Randomly placed Zr atoms on Al sites in Al3Zr (I4/mmm) (D023 structure, 5.8 per 100 lattice sites, or 8% of the Al sites, atoms at rest, averaged over directions) was studied in PBEsol + Kubo-Greenwood (remark: not checked against measurements), where its residual resistivity equals 147 μΩ cm and its residual resistivity per defect concentration equals 25 μΩ cm per % of sites.

Vacancies created by randomly removing Ta atoms in tantalum mononitride (TaN) (Fm-3m) (concentration 12% on the tantalum sublattice, 5.8 per 100 sites overall, frozen ions, orientationally averaged) was studied in PBEsol + Kubo-Greenwood (remark: not checked against measurements; the perfect host distorts too; part may come from the host's own distortion), where its residual resistivity equals 98.4 μΩ cm and its residual resistivity per defect concentration equals 17 μΩ cm per % of sites.

Vacancies created by randomly removing Si atoms in tantalum disilicide (TaSi2) (P6_222) (concentration 9% on the silicon sublattice, 5.8 per 100 sites overall, frozen ions, orientationally averaged) was studied in PBEsol + Kubo-Greenwood (remark: not checked against measurements), where its residual resistivity equals 164 μΩ cm and its residual resistivity per defect concentration equals 28 μΩ cm per % of sites.

Within r²SCAN + Kubo-Greenwood on PBEsol geometries, silicon atoms randomly occupying tantalum lattice sites in tantalum monocarbide (TaC) (Fm-3m) (concentration 24% on the tantalum sublattice, 12.0 per 100 sites overall, frozen ions, orientationally averaged) (remark: not checked against measurements) is found to have a residual resistivity of 92.6 μΩ cm and a residual resistivity per defect concentration of 7.7 μΩ cm per % of sites.

Silicon atoms randomly occupying aluminum lattice sites in aluminium (Al) (Fm-3m) (mean over directions with stationary atoms, 12.0 defects for every 100 sites of the host lattice) was studied in LDA + Kubo-Greenwood on PBEsol geometries (remark: not checked against measurements), where its residual resistivity equals 4.7 μΩ cm and its residual resistivity per defect concentration equals 0.39 μΩ cm per % of sites.

Within r²SCAN + Kubo-Greenwood on PBEsol geometries, chlorine atoms randomly occupying nitrogen lattice sites in ditungsten nitride (W2N) (I4_1/amd) (concentration 9% on the nitrogen sublattice, 3.1 per 100 sites overall, frozen ions, orientationally averaged) (remark: not checked against measurements; a cell changed shape, which a film might not allow) is found to have a residual resistivity of 92.6 μΩ cm and a residual resistivity per defect concentration of 30 μΩ cm per % of sites.

Within r²SCAN + Kubo-Greenwood on PBEsol geometries, phosphorus atoms randomly occupying cobalt lattice sites in cobalt metal (Co) (P6_3/mmc) (3.1 per 100 host sites, ferromagnetic initial configuration, static lattice, directionally averaged, two-current model) (remark: not checked against measurements; spin mixing could raise it; this functional tends to overestimate metals' moments) is found to have a residual resistivity of 33.2 μΩ cm and a residual resistivity per defect concentration of 11 μΩ cm per % of sites.

Within PBEsol + Kubo-Greenwood, randomly distributed C interstitials in tantalum metal (Ta) (Im-3m) (mean over directions with stationary atoms, 3.0 defects for every 100 sites of the host lattice) (remark: not checked against measurements) is found to have a residual resistivity of 15.2 μΩ cm and a residual resistivity per defect concentration of 5.1 μΩ cm per % of sites.

Within r²SCAN + Kubo-Greenwood on PBEsol geometries, randomly placed Cl atoms on N sites in Ta2N (P-3m1) (3.0 per 100 lattice sites, or 9% of the N sites, atoms at rest, averaged over directions) (remark: not checked against measurements; many defects may have changed form on relaxing) is found to have a residual resistivity of 58.3 μΩ cm and a residual resistivity per defect concentration of 19 μΩ cm per % of sites.

Within LDA + Kubo-Greenwood on PBEsol geometries, chlorine atoms randomly occupying nitrogen lattice sites in zirconium mononitride (ZrN) (Fm-3m) (concentration 24% on the nitrogen sublattice, 12.0 per 100 sites overall, frozen ions, orientationally averaged) (remark: not checked against measurements) is found to have a residual resistivity of 76.7 μΩ cm and a residual resistivity per defect concentration of 6.4 μΩ cm per % of sites.

Within r²SCAN + Kubo-Greenwood on PBEsol geometries, vacancies created by randomly removing Al atoms in Al4Ca (I4/mmm) (concentration 8% on the aluminum sublattice, 6.0 per 100 sites overall, frozen ions, orientationally averaged) (remark: not checked against measurements; the lattice partly rebuilt itself on relaxing; a cell changed shape, which a film might not allow) is found to have a residual resistivity of 72.5 μΩ cm and a residual resistivity per defect concentration of 12 μΩ cm per % of sites.

Within LDA + Kubo-Greenwood on PBEsol geometries, silicon atoms randomly occupying nickel lattice sites in dinickel silicide (Ni2Si) (Pnma) (concentration 5% on the nickel sublattice, 3.1 per 100 sites overall, frozen ions, orientationally averaged) (remark: not checked against measurements) is found to have a residual resistivity of 42.5 μΩ cm and a residual resistivity per defect concentration of 14 μΩ cm per % of sites.

Randomly distributed H interstitials in molybdenum (Mo) (Im-3m) (mean over directions with stationary atoms, 3.0 defects for every 100 sites of the host lattice) was studied in PBEsol + Kubo-Greenwood (remark: not checked against measurements), where its residual resistivity equals 2.6 μΩ cm and its residual resistivity per defect concentration equals 0.87 μΩ cm per % of sites.

Randomly placed P atoms on Si sites in WSi2 (I4/mmm) (12.2 per 100 lattice sites, or 18% of the Si sites, atoms at rest, averaged over directions) was studied in PBEsol + Kubo-Greenwood (remark: not checked against measurements; the extrapolation to zero broadening is over 20% unsure; the host has few or slow carriers, so it may be off severalfold), where its residual resistivity equals 26.6 μΩ cm and its residual resistivity per defect concentration equals 2.2 μΩ cm per % of sites.

Phosphorus atoms randomly occupying rhodium lattice sites in metallic rhodium (Rh) (Fm-3m) (mean over directions with stationary atoms, 12.0 defects for every 100 sites of the host lattice) was studied in r²SCAN + Kubo-Greenwood on PBEsol geometries (remark: not checked against measurements; many defects may have changed form on relaxing), where its residual resistivity equals 54.8 μΩ cm and its residual resistivity per defect concentration equals 4.6 μΩ cm per % of sites.

Vacancies created by randomly removing Zr atoms in AlZr (Cmcm) (concentration 12% on the zirconium sublattice, 6.2 per 100 sites overall, frozen ions, orientationally averaged) was studied in PBEsol + Kubo-Greenwood (remark: not checked against measurements; many defects may have changed form on relaxing), where its residual resistivity equals 158 μΩ cm and its residual resistivity per defect concentration equals 25 μΩ cm per % of sites.

Within r²SCAN + Kubo-Greenwood on PBEsol geometries, vacancies created by randomly removing Ni atoms in Al3Ni2 (P-3m1) (concentration 15% on the nickel sublattice, 6.0 per 100 sites overall, frozen ions, orientationally averaged) (remark: not checked against measurements) is found to have a residual resistivity of 36.4 μΩ cm and a residual resistivity per defect concentration of 6.1 μΩ cm per % of sites.

Randomly placed Al vacancies in IrAl (Pm-3m) (2.8 per 100 lattice sites, or 6% of the Al sites, atoms at rest, averaged over directions) was studied in r²SCAN + Kubo-Greenwood on PBEsol geometries (remark: not checked against measurements; over 15% unsure, as the sampled cells differ; the extrapolation to zero broadening is over 20% unsure; the cells have too few levels near the Fermi level for a sure extrapolation; spin-orbit coupling, which is left out, would probably raise it), where its residual resistivity equals 11.4 μΩ cm and its residual resistivity per defect concentration equals 4.0 μΩ cm per % of sites.

Anti-site disordering in AlCu3 (Pmmn) (long-range order parameter S = 0.75, with 1 fully ordered and 0 fully disordered, static lattice, directionally averaged) was studied in PBEsol + Kubo-Greenwood (remark: not checked against measurements), where its residual resistivity equals 11.7 μΩ cm.

Within r²SCAN + Kubo-Greenwood on PBEsol geometries, randomly distributed O interstitials in titanium disilicide (TiSi2) (Cmcm) (mean over directions with stationary atoms, 6.1 defects for every 100 sites of the host lattice) (remark: not checked against measurements) is found to have a residual resistivity of 146 μΩ cm and a residual resistivity per defect concentration of 24 μΩ cm per % of sites.

Anti-site disordering in ruthenium monoaluminide (RuAl) (Pm-3m) (long-range order parameter S = 0.91, with 1 fully ordered and 0 fully disordered, static lattice, directionally averaged) was studied in r²SCAN + Kubo-Greenwood on PBEsol geometries (remark: not checked against measurements; run without spin, though such a defect may be magnetic), where its residual resistivity equals 48.7 μΩ cm.

Within LDA + Kubo-Greenwood on PBEsol geometries, RhAl with an amorphous structure (prepared by melt quenching, static atoms) (remark: the same calculation in r2SCAN missed its lab check on glasses; a learned potential made the glass) is found to have a residual resistivity of 173 μΩ cm.

Within r²SCAN + Kubo-Greenwood on PBEsol geometries, Cu50Si50 with an amorphous structure (prepared by melt quenching, static atoms) (remark: this method missed its lab check on glasses; a learned potential made the glass) is found to have a residual resistivity of 141 μΩ cm.

Within r²SCAN + Kubo-Greenwood on PBEsol geometries, amorphous Ta54Si36C10 (melt-quenched, atoms at rest) (remark: this method missed its lab check on glasses; a learned potential made the glass) is found to have a residual resistivity of 181 μΩ cm.